Computed values

Formula	Case	Method	Remark	Energy required to remove the adatom from the surface to vacuum as a free atom [eV]
single Ni adatom on monolayer h-BN	prior to any reaction with the substrate	rev-vdW-DF2	the same calculation in r2SCAN+rVV10 missed its lab check; the program warned about an electronic state	1.14
isolated Pt adatom on the clean, Ti-terminated TiN(111) surface	prior to any reaction with the substrate	DFT (PBEsol)	the same calculation in r2SCAN+rVV10 missed its lab check; includes a change of the slab's own moment; the program warned about an electronic state; the slab's magnetism may be an artefact	7.39